{"formula": "Ti2SiN", "sg": "P63/mmc", "case": "temperature: 300", "xc": "Boltzmann equation in r2SCAN", "remark": "without scattering by electrons; metallic, and in good metals electrons carry most of the heat; the lattice part leaves out scattering by electrons, so may be too high", "Tr(κL)/3 at 300 K from DFT (r2SCAN) and the Boltzmann transport equation [W m-1 K-1]": 22.25, "κ_lat along the lowest-conductivity axis (T = 300 K, BTE, r²SCAN) [W m-1 K-1]": 20.79, "ratio of largest to smallest principal lattice thermal conductivity at 300 K from the phonon Boltzmann equation at the r²SCAN level": 1.21}
{"formula": "Hg2CdZnS4", "sg": "I-42m", "case": "temperature: 300", "xc": "Boltzmann equation in r2SCAN+rVV10", "Tr(κL)/3 at 300 K from DFT (r2SCAN) and the Boltzmann transport equation [W m-1 K-1]": 1.04, "κ_lat along the lowest-conductivity axis (T = 300 K, BTE, r²SCAN) [W m-1 K-1]": 0.65, "ratio of largest to smallest principal lattice thermal conductivity at 300 K from the phonon Boltzmann equation at the r²SCAN level": 1.89, "average relative linewidth ⟨Γ/ω⟩ at 300 K from the r2SCAN phonon Boltzmann equation [%]": 4.05, "r2SCAN BTE coherent share of κ_lat at 300 K [%]": 13.11}